Calculated properties

| formula | symmetry | system | method | remark | result | lab value |
|---|---|---|---|---|---|---|
| K₂GeH₆ | Fm3̄m, cubic | - | MACE-MPA-0 (machine-learned potential) | - | aggregate compressional wave velocity VP 3.319 km/s; speed of sound (shear waves, polycrystal) 1.688 km/s; Debye characteristic temperature from elastic data 231.0 K | - |
| BiLi₂RbBr₃Cl₃ | P1, triclinic | -1% (100) biaxial strain | HISS | - | calculated Eg^dir 4.864 eV | - |
| BP (boron phosphide) | P6₃/mmc, hexagonal | - | PBEsol | - | formation energy 0.68 eV atom⁻¹ | BP (phase not stated): formation enthalpy = -27.6 kcal/mol (298 K, crystalline, fluorine bomb calorimetry) |
| niobium osmium antimonide NbOsSb | F4̄3m, cubic | - | MS2 | - | mean atomic volume 19.4 Å^3/atom | - |
| ScLiFr₂Br₂Cl₄ | I4/mmm, tetragonal | - | r2SCAN | without LO-TO splitting | top zone-centre optical mode 291 cm-1 | - |
| PdAuSn | I4mm | on the lattice of AgAuSn | AM05 | doubtful | average Fermi velocity 9.029 10⁵ m/s | - |
| beryllium copper tin telluride BeCu₂SnTe₄ | I4̄, tetragonal | - | PBEsol+D3(BJ) | doubtful: the gap is so narrow that the bands may be crossed or inverted | calculated VBM–CBM gap 0.03 eV | - |
| Mg₂Cd₃S₃Se₂ | R3m, rhombohedral | - | r2SCAN | - | softest optical mode frequency at q = 0 (negative if unstable) 29.37 cm-1; phonon thermal conductivity perpendicular to the c-axis at 300 K 9.890 W m⁻¹ K⁻¹ | - |
| In₃AgAs₂Se₂ | P4̄m2, tetragonal | - | HSE06 | - | calculated Eg^dir 0.491 eV | - |
| barium lutetium zirconium oxide Ba₂LuZrO₆ | C2/m, monoclinic | - | r2SCAN | - | D(E) averaged from about 0.2 eV below to about 0.2 eV above EF 1.036 states/eV per atom | - |
| ordered Mg₀.₅Zn₀.₅Pt | P4/mmm, tetragonal | - | LDA | - | formation energy -0.74 eV atom⁻¹ | - |
| CdRb₂I₃Cl | Immm, orthorhombic | - | r2SCAN | without LO-TO splitting | top zone-centre optical mode 205 cm-1 | - |